According to r2SCAN, Al at the fcc Cu Σ5 (210)[001] symmetric tilt GB (one solute per 0.86 nm² of boundary area) (remark: only its sign was checked against measurements) has a Rice-Wang change in cleavage work per impurity atom (negative when embrittling), impurity at its minimum-energy site on either cleaved surface of 0.06 eV and a change in the Griffith work of interfacial separation due to the solute (most stable site on either fracture surface) of 0.01 J/m². At the RPBE level, O incorporated interstitially at the interface of a commensurate heterostructure of tetragonal MoSi2(110) and N-terminated WC-type TaN(0001) (0.71 nm² of interface per solute atom, surface cell ratio 4:9, relative rotation 0.1°, residual TaN strain 2.8% / 2.5%) (remark: the same calculation in r2SCAN missed its lab check; an idealized interface, with no sites tried inside the TaN; the fracture surfaces are metastable) shows a free-surface minus interface segregation energy per solute atom (Rice-Wang, negative = embrittling), with the solute on the TaN fracture surface of -1.18 eV.